First-principles data

1. Cu5AuSn2 (space group Amm2, #38): r²SCAN+SOC (remark: doubtful: it includes the strain energy of another functional's geometry) formation enthalpy 0.03 eV/atom
2. HfTa2C3 (space group I4/mmm, #139): DFT (r2SCAN) formation enthalpy -0.89 eV/atom
3. chalcopyrite magnesium silicon phosphide: DFT (r2SCAN) formation enthalpy -0.53 eV/atom
4. In2GaAs3 (space group P3m1, #156): DFT-PBEsol formation enthalpy -0.21 eV/atom
5. TaSbNbAsO10 (space group Amm2): DFT (LDA) formation enthalpy -2.12 eV/atom
6. ordered Hf0.5Ti0.5Si2 (space group P21/m, #11): DFT (LDA) (remark: doubtful: it includes the strain energy of another functional's geometry) formation enthalpy -0.67 eV/atom
7. GeSiO4 (space group C2): SevenNet-l3i5+D3(BJ) (machine-learned potential) formation enthalpy -2.22 eV/atom
8. CaSn3Se4 (space group Pm-3m, #221): DFT-PBEsol formation enthalpy -0.85 eV/atom
9. InI (space group Cmcm): DFT-PBEsol formation enthalpy -0.59 eV/atom; vs experiment: formation enthalpy = -116.3 kJ/mol (298 K)
10. InGaAl2N4 (space group Cm): DFT-PBE (remark: doubtful: it includes the strain energy of another functional's geometry) formation enthalpy -0.71 eV/atom
11. theta-aluminum oxide (space group C2/m, #12): r²SCAN+D4 (remark: doubtful: it includes the strain energy of another functional's geometry) formation enthalpy -3.40 eV/atom; vs experiment: Al2O3 (corundum, R-3c): formation enthalpy = -1675.7 kJ/mol, or -3.4735 eV/atom (298 K, internally consistent dataset, optimised value)
12. La3ScCo4Te4 (space group P-43m, #215): DFT-PBE formation enthalpy -0.70 eV/atom
13. AlV3 (space group Fm-3m, #225): PET-OMAD-S (machine-learned potential) formation enthalpy -0.08 eV/atom
14. NbNO (space group I41md, #109): DFT-PBE formation enthalpy -1.73 eV/atom
15. ordered Mg0.5Hg0.5Se0.5Te0.5 (space group R3m, #160): DFT (r2SCAN) formation enthalpy -0.74 eV/atom
16. ordered Sc0.25Ga0.25Al0.5N (space group Pm, #6): DFT-PBEsol formation enthalpy -1.25 eV/atom
17. epsilon-Au3In: PBEsol+D3(BJ) (remark: doubtful: it includes the strain energy of another functional's geometry) formation enthalpy -0.15 eV/atom
18. In3Sn (space group Fm-3m): DFT (r2SCAN) formation enthalpy 0.06 eV/atom
19. Hf2TiVO8 (space group C222, #21): DFT (r2SCAN) (remark: doubtful: it includes the strain energy of another functional's geometry) formation enthalpy -3.37 eV/atom
20. ordered WReS3.5Se0.5 (space group Pm, #6): PBE+D3(BJ) formation enthalpy -0.63 eV/atom
21. vacancy-ordered double perovskite cesium hexabromoplatinate: r²SCAN+D3(BJ)-ATM formation enthalpy -1.42 eV/atom
22. ordered CsPbCl1.5I0.5Br (space group Pmm2, #25): MACE-MPA-0 (machine-learned potential) formation enthalpy -1.49 eV/atom
23. CoNi2Cu2 (space group I4/mmm, #139): DFT-PBEsol formation enthalpy 0.09 eV/atom
24. ordered ZrSn0.5Si0.5O4 (space group I-4m2, #119): RPBE (remark: doubtful: it includes the strain energy of another functional's geometry) formation enthalpy -2.49 eV/atom